DFT results

3R-MoS2 (R3m), interstitial Mn by HSE06 -> dNN(Mn–S) at q = +2 2.44 Å, dNN(Mn–S) at q = +1 2.43 Å, dNN(Mn–S) at q = 0 2.41 Å